Computed values

When a surface Ir atom (bonded to 9 Ir, and to Ti of the adsorbate; level with the adsorbate-free surface's top heavy atom; one of 2 alike) beside reacted TiI4 (split into I2Ti (on Ir) and 2 × I (on Ir)) on bare Ir(111) slab (at a coverage of 0.98/nm²) is calculated with r2SCAN ΔSCF on r2SCAN+rVV10 geometries (remark: its lab check passed, but had no case like this; other products may be lower), the Ir 4f7/2 XPS peak position on a Fermi-referenced binding-energy scale calibrated with one measured line is 60.48 eV, the iridium 4f7/2 core-electron binding energy shift (ΔCEBE) from the same level in the substrate is -0.33 eV, the Ir 4f7/2 BE shift from the substrate line (initial-state part only) is -0.51 eV and the core-hole screening contribution to the Ir 4f7/2 BE shift relative to the substrate signal is 0.18 eV.